First-principles data

HSE06 on r²SCAN geometries run on amorphous InGaZnO4 of low density (5.53 g/cm³), Zn atom (bonded to 4 O at 1.94 to 2.04 Å) (the 2nd highest in coupling of 3 such), defect-free, quenched sample 1 (remark: such values missed their lab check; a learned potential made the glass) finished: quadrupole coupling C_Q of ⁶⁷Zn = 13.0 MHz